Simulation summary

Calculations on the gas-phase dissociative ionization e⁻ + AlMe2(SMe) → AlMe2⁺ + SMe + 2 e⁻ with r2SCAN-D4//ωB97X-D3(BJ) (remark: not checked against measurements) yield a thermochemical threshold energy at 0 K of 10.04 eV.

With PBE0-D3(BJ)//ωB97X-D3(BJ), we obtain for the gas-phase ion-pair dissociation e⁻ + CoI2 → CoI⁺ + I⁻ + e⁻ (remark: not checked against measurements; an electronic state is unsure) a thermochemical threshold energy at 0 K of 8.15 eV.

Calculations on the gas-phase dissociative ionization e⁻ + Pt(MeCp)Me → Pt(MeCp) + CH3⁺ + 2 e⁻ with PBE0-D3(BJ)//ωB97X-D3(BJ) (remark: not checked against measurements; a ground state's spin is unsure) yield a thermochemical threshold energy at 0 K of 12.74 eV.

Calculations on the gas-phase dissociative ionization e⁻ + Fe(C2Me2)(CO)3 → Fe(CO)3⁺ + MeC≡CMe + 2 e⁻ (C2Me2: 2-butyne) with r2SCAN-D4//ωB97X-D3(BJ) (remark: not checked against measurements) yield a thermochemical threshold energy at 0 K of 9.95 eV.

Calculations on the gas-phase dissociative electron attachment e⁻ + SiF4(NMe3) → SiF4⁻ + NMe3 with PBE0-D3(BJ)//ωB97X-D3(BJ) (remark: not checked against measurements) yield a thermochemical threshold energy at 0 K of 0.70 eV.

With PBE0-D3(BJ)//ωB97X-D3(BJ), we obtain for the gas-phase dissociative electron attachment e⁻ + NbF5(NH3) → NbF4(NH3)⁻ (as loosely held pieces) + F (remark: not checked against measurements) a thermochemical threshold energy at 0 K of 4.72 eV.

Calculations on the gas-phase dissociative ionization e⁻ + Ti(NMe2)(OH)3 → Ti(OH)3⁺ + NMe2 + 2 e⁻ with ωB97M-V//ωB97X-D3(BJ) (remark: not checked against measurements) yield a thermochemical threshold energy at 0 K of 10.32 eV.

Calculations on the gas-phase dissociative ionization e⁻ + ZrF(NMe2) → ZrF⁺ + NMe2 + 2 e⁻ with CCSD(T)//ωB97X-D3(BJ) (remark: not checked against measurements; a ground state's spin is unsure) yield a thermochemical threshold energy at 0 K of 10.64 eV.

Calculations on the gas-phase dissociative electron attachment e⁻ + AsO2 → AsO + O⁻ with r2SCAN-D4//ωB97X-D3(BJ) (remark: not checked against measurements) yield a thermochemical threshold energy at 0 K of 2.43 eV.

With ωB97M-V//ωB97X-D3(BJ), we obtain for the gas-phase DEA reaction IrO3 + e⁻ → IrO2 + O⁻ (remark: not checked against measurements) a thermochemical threshold energy at 0 K of 2.63 eV.

Calculations on the gas-phase dissociative electron attachment e⁻ + Ga(OMe) → Ga⁻ + OCH3 with r2SCAN-D4//ωB97X-D3(BJ) (remark: not checked against measurements; an atom's spin-orbit lowering may be too small) yield a thermochemical threshold energy at 0 K of 3.53 eV.

With CCSD(T)//ωB97X-D3(BJ), we obtain for the gas-phase dissociative electron attachment e⁻ + La(OMe) → La⁻ + OCH3 (remark: not checked against measurements; an atom's spin-orbit lowering may be too small) a thermochemical threshold energy at 0 K of 4.65 eV.

Calculations on dissociative electron attachment to gas-phase B(SiCl3)Cl2 forming SiCl3⁻ and BCl2 with PBE0-D3(BJ)//ωB97X-D3(BJ) (remark: not checked against measurements) yield a thermochemical threshold energy at 0 K of 0.80 eV.

Calculations on the gas-phase DEA reaction CoOCl + e⁻ → CoO + Cl⁻ with ωB97M-V//ωB97X-D3(BJ) (remark: not checked against measurements) yield a thermochemical threshold energy at 0 K of 0.37 eV.

With B2GP-PLYP-D3(BJ)//ωB97X-D3(BJ), we obtain for the electron-induced dipolar dissociation of gaseous IrCl2(OH) into IrCl2⁺ and OH⁻ (remark: not checked against measurements; a ground state's spin is unsure) a thermochemical threshold energy at 0 K of 10.84 eV.

With CCSD(T)//ωB97X-D3(BJ), we obtain for the ionizing collision of an electron with a free SiClBrI molecule producing SiBrI + Cl⁺ + 2e (remark: not checked against measurements) a thermochemical threshold energy at 0 K of 15.75 eV.

Calculations on the gas-phase ion-pair dissociation e⁻ + CoBr2 → CoBr⁺ + Br⁻ + e⁻ with CCSD(T)//ωB97X-D3(BJ) (remark: not checked against measurements) yield a thermochemical threshold energy at 0 K of 8.97 eV.

With CCSD(T)//ωB97X-D3(BJ), we obtain for the gas-phase dissociative electron attachment e⁻ + Te(tBu)F → Te(tBu)⁻ + F (remark: not checked against measurements) a thermochemical threshold energy at 0 K of 1.81 eV.

With r2SCAN-D4//ωB97X-D3(BJ), we obtain for neutral loss of NH2 on electron ionization of gaseous Nb(NH2)2 (products: Nb(NH2)⁺ + NH2 + 2 e⁻) (remark: not checked against measurements) a thermochemical threshold energy at 0 K of 10.57 eV.

With r2SCAN-D4//ωB97X-D3(BJ), we obtain for the gas-phase ion-pair formation e⁻ + AlH(SiMe3) → AlH⁻ + SiMe3⁺ + e⁻ (remark: not checked against measurements) a thermochemical threshold energy at 0 K of 7.55 eV.

Calculations on the gas-phase dissociative ionization e⁻ + cod → C8H11 (SMILES [CH]1/C=C\CC/C=C\C1) + H⁺ + 2 e⁻ (parent molecule: 1,5-cyclooctadiene) with r2SCAN-D4//ωB97X-D3(BJ) yield a thermochemical threshold energy at 0 K of 16.91 eV.

Calculations on the gas-phase DEA reaction SiCl2(NiPr2) + e⁻ → SiCl(NiPr2) + Cl⁻ with B2GP-PLYP-D3(BJ)//ωB97X-D3(BJ) (remark: not checked against measurements) yield a thermochemical threshold energy at 0 K of -0.80 eV.

With PBE0-D3(BJ)//ωB97X-D3(BJ), we obtain for dissociative electron attachment to gas-phase MoOF4 yielding MoF4⁻ + O (remark: not checked against measurements) a thermochemical threshold energy at 0 K of 3.31 eV.

With B2GP-PLYP-D3(BJ)//ωB97X-D3(BJ), we obtain for the gas-phase dissociative electron attachment e⁻ + Ru(allyl)I → RuI⁻ + allyl (remark: not checked against measurements) a thermochemical threshold energy at 0 K of 1.72 eV.